First-principles data

crystal & system & functional & Si-As Wiberg bond order (bond to the leaving group) & intrinsic atomic orbital charge on the central Si [e] & intrinsic atomic orbital charge on the leaving As [e] \\
\hline
third transition state in the aqueous oxidation of the Si-As bond of SiH2(OH)-AsH2 (a cluster model of arsenic-doped silicon) by H2O2 with HCl & 3 further explicit waters, etchant at 1 mol/L, its parts already together, multistep oxidation; at this point: As-O forms, Si-As breaks, O-O breaks and H transfer & ωB97M-V/SMD//B3LYP-D4 & 0.75 & 1.04 & -0.16 \\